HfOsSi in P-62m
functional: r²SCAN
R at λ = 450 nm: 51 %
R at λ = 550 nm: 45 %
R at λ = 633 nm: 39 %
R at λ = 650 nm: 40 %

PuGe2 in I41/amd
functional: r²SCAN
Bader partial charge averaged over Pu sites: 1.31 e
Bader partial charge averaged over Ge sites: -0.66 e

Na2Se2O7 in P-1
functional: r²SCAN shifted to the HSE06 gap
lowest photon energy with direct absorption coefficient α_dir ≥ 1 μm⁻¹: 5.67 eV
theoretical absorption onset energy minus bandgap: 0.51 eV
lowest photon energy with direct absorption coefficient α_dir ≥ 10 μm⁻¹: 6.23 eV
direct absorption coefficient at 589 nm: 0.00 per μm
limiting efficiency of a 0.5-micrometre-thick solar cell based on the direct absorption spectrum: 0.0 %

cubic Ba1 P1 Rh1 in P213
functional: r²SCAN
elastic constant C11: 119 GPa
elastic constant C12: 73.0 GPa
elastic constant C44: 37.5 GPa

SrGa4Te7 in Pmn21
functional: r²SCAN+rVV10
⟨V_Bader⟩(Sr): 25.2 Å^3
⟨V_Bader⟩(Ga): 17.6 Å^3
⟨V_Bader⟩(Te): 43.3 Å^3

orthorhombic Au2 Cu1 Mg3 in Cmmm
functional: r²SCAN
absorption cross section per particle volume (C_abs/V) for a small sphere immersed in water, 400 to 700 nm: 9.5 μm²/μm³
absorption cross section per particle volume (C_abs/V) for a small sphere immersed in water, 700 to 1350 nm: 2.2 μm²/μm³

Ca2Au4Ga3Sn in P-4m2
functional: r²SCAN
⟨V_Bader⟩(Ca): 14.8 Å^3
⟨V_Bader⟩(Au): 27.3 Å^3
⟨V_Bader⟩(Ga): 16.9 Å^3
⟨V_Bader⟩(Sn): 22.9 Å^3

monoclinic As2 Ba1 Ir2 in C2/c
functional: r²SCAN
principal component of the electric field gradient at the barium site: -4.91 ×10²¹ V/m²
asymmetry parameter η of the Ba EFG tensor: 0.46
absolute value of eQV_zz/h at the barium nucleus: 28.0 MHz
highest Ba NQR frequency: 14.5 MHz
principal component of the electric field gradient at the arsenic site: -7.29 ×10²¹ V/m²
asymmetry parameter η of the As EFG tensor: 0.73

tetragonal Ba1 K2 O4 Rh1 in I-4m2
functional: r²SCAN shifted to the HSE06 gap
static refractive index n(0): 2.08
optical dielectric constant: 4.31
n at 589 nm: 2.24
optical birefringence (λ → ∞): 0.416
birefringence at 589 nm: 0.553
lowest photon energy with direct absorption coefficient α_dir ≥ 1 μm⁻¹: 2.59 eV

monoclinic Ba3 Pt4 Zn7 in C2/m
functional: r²SCAN
unscreened Drude ħω_p: 3.22 eV
lowest principal unscreened plasma frequency: 2.11 eV
lowest volume plasmon energy Ep: 10.42 eV
localized surface plasmon resonance quality factor −ε1/ε2 at 633 nm: 0.22
solar absorptivity of the opaque material: 42 %
visible light transmittance of a 10 nm film: 32 %

tetragonal La5 Ni1 Zn4 in P4/mmm
functional: r²SCAN
R at λ = 450 nm: 58 %
R at λ = 550 nm: 61 %
R at λ = 633 nm: 58 %
R at λ = 650 nm: 58 %

monoclinic Fe3 Mo6 N2 Rh1 in P21
functional: r²SCAN
Rh atomic magnetic moment μ(Rh): 0.19 Bohr magnetons

C16H16NO2Ru in P-1
functional: r²SCAN + SOC
spin-orbit-induced spin splitting in the valence band: 0.00 meV
valence-band spin-splitting coefficient α: 0.00 eV Å
energy separation of the spin-split conduction bands: 0.00 meV
linear spin-splitting coefficient of the conduction band: 0.00 eV Å

monoclinic P5 Sc1 in P21/m
functional: r²SCAN
DOS effective mass md* of the conduction band: 0.70 m₀
effective density of states in the conduction band at 300 K: 1.5e+19 per cm³
E_CB2 − E_CB1: 0.50 eV
mh*: 0.80 m₀
hole DOS effective mass: 0.76 m₀
effective DOS Nv (T = 300 K): 1.7e+19 per cm³

hexagonal Ca1 Ga1 Zn1 in P-6m2
functional: r²SCAN
Bader partial charge averaged over Ca sites: 1.36 e
Bader partial charge averaged over Zn sites: -0.53 e
Bader partial charge averaged over Ga sites: -0.83 e

orthorhombic H4 O4 P2 Ra1 in Ccce
functional: r²SCAN+rVV10
1s-projected electron count per H site in the occupied bands: 1.1
VBM-referenced center of mass of the occupied H 1s partial DOS: -4.02 eV
3p-projected electron count per P site in the occupied bands: 1.9
VBM-referenced center of mass of the occupied P 3p partial DOS: -4.91 eV
2p-projected electron count per O site in the occupied bands: 5.1
VBM-referenced center of mass of the occupied O 2p partial DOS: -2.22 eV

tetragonal Ba2 Be1 N2 in I4/mmm
functional: HSE06
theoretical band-gap energy: 1.71 eV

tetragonal As2 Mn1 Ni7 Sb2 in I4/mmm
functional: r²SCAN
magnetization M: 0.36 μB/atom

monoclinic As2 Cd1 Hg4 I4 in P21
functional: r²SCAN+rVV10
4p-projected electron count per As site in the occupied bands: 4.1
5p-projected electron count per I site in the occupied bands: 5.6
VBM-referenced center of mass of the occupied I 5p partial DOS: -1.26 eV

tetragonal Fe1 Mn6 Pt1 in P4/mmm
functional: r²SCAN
CIE L*: 77
CIELAB a*: 0.00
CIELAB b*: -1
colour coordinate C* (CIELAB): 1

tetragonal I1 K2 N3 in P4/mbm
functional: r²SCAN
in-plane (ab) hole effective mass: 0.81 m₀
c-axis hole effective mass: 15 m₀

cubic Pd1 Rh1 Sc1 Sn1 in F-43m
functional: r²SCAN
⟨V_Bader⟩(Sc): 10.2 Å^3
⟨V_Bader⟩(Rh): 20.3 Å^3
⟨V_Bader⟩(Pd): 19.1 Å^3
⟨V_Bader⟩(Sn): 18.2 Å^3

C10H8BrN3O2 in P-1
functional: r²SCAN+rVV10 shifted to the HSE06 gap
lowest photon energy with direct absorption coefficient α_dir ≥ 1 μm⁻¹: 3.40 eV
theoretical absorption onset energy minus bandgap: 0.04 eV
lowest photon energy with direct absorption coefficient α_dir ≥ 10 μm⁻¹: 3.40 eV
direct absorption coefficient at 589 nm: 0.00 per μm
limiting efficiency of a 0.5-micrometre-thick solar cell based on the direct absorption spectrum: 1.7 %

hexagonal Au1 In3 Pt2 Sc3 in P-62m
functional: r²SCAN
interband part of Im ε(ω) at a photon energy of 0.5 eV: 16
interband part of Im ε(ω) at a photon energy of 0.75 eV: 10
interband part of Im ε(ω) at a photon energy of 1 eV: 11
interband part of Im ε(ω) at a photon energy of 1.25 eV: 31
interband part of Im ε(ω) at a photon energy of 1.5 eV: 34
interband part of Im ε(ω) at a photon energy of 2 eV: 28

olivine-type Li2ZnCl4
functional: r²SCAN
electron effective mass along the b axis: 0.52 m₀
electron effective mass along [001]: 0.60 m₀
electron m* (∥ a): 0.65 m₀

orthorhombic Mg1 Pt1 Sn1 in Pnma
functional: r²SCAN
principal component of the electric field gradient at the magnesium site: 1.77 ×10²¹ V/m²
asymmetry parameter η of the Mg EFG tensor: 0.05
absolute value of eQV_zz/h at the magnesium nucleus: 8.53 MHz
highest Mg NQR frequency: 2.56 MHz
principal component of the electric field gradient at the tin site: -13.5 ×10²¹ V/m²
asymmetry parameter η of the Sn EFG tensor: 0.55

monoclinic Cu1 Na1 S3 Sn1 in P21/m
functional: r²SCAN
electron band mass: 0.59 m₀

tetragonal Ca4 Ga3 Mg1 in P4/mmm
functional: r²SCAN
unscreened Drude ħω_p: 4.89 eV
lowest principal unscreened plasma frequency: 4.78 eV
lowest volume plasmon energy Ep: 11.12 eV
localized surface plasmon resonance quality factor −ε1/ε2 at 633 nm: 0.38
solar absorptivity of the opaque material: 34 %
visible light transmittance of a 10 nm film: 29 %

cubic Cr4 Cu1 Se8 V1 in F-43m
functional: r²SCAN
principal component of the electric field gradient at the copper site: 0.00 ×10²¹ V/m²
principal component of the electric field gradient at the chromium site: -0.73 ×10²¹ V/m²
asymmetry parameter η of the Cr EFG tensor: 0.00
absolute value of eQV_zz/h at the chromium nucleus: 2.66 MHz
highest Cr NQR frequency: 1.33 MHz
principal component of the electric field gradient at the vanadium site: 0.00 ×10²¹ V/m²

Sc4Ni2Ru in R-3m
functional: r²SCAN
bulk modulus K: 97 GPa

orthorhombic Ga5 In1 Sc6 in Immm
functional: r²SCAN
modulus of rigidity: 31.9 GPa
modulus of elasticity in tension: 84.6 GPa
Poisson's ratio σ: 0.33
mass per unit volume: 5.27 g/cc
hydrostatic bulk modulus: 80.9 GPa
universal elastic anisotropy (AU): 7.1

MgPdGa6 in C2/m
functional: r²SCAN
R at λ = 450 nm: 77 %
R at λ = 550 nm: 78 %
R at λ = 633 nm: 78 %
R at λ = 650 nm: 78 %